Simulation summary

Calculations on copper incorporated on the calcium sublattice in scheelite-type CaMoO₄ (1 in 4) with PBEsol+SOC yield a total spin magnetic moment of the cell of 0.997 μ_B, a maximum atom-resolved spin moment of 0.584 μ_B and a maximum on-site orbital magnetic moment (absolute value) of 0.079 μ_B.
Calculations on the (101) surface of Nb5W4Mo (P4/mmm) (12.6 Å film) with HSE06 yield a DOS within ~0.2 eV of E_F of 0.587 states/eV per atom.
Calculations on Co₄InS₈ (#216) with LDA (remark: doubtful: it includes the strain energy of another functional's geometry) yield a formation energy per atom of -0.59 eV atom⁻¹.
With r2SCAN, we obtain for the (101) face of Ti₃Sb (#140) (9.3 Å film) a surface energy per unit area of 1.55 J/m2.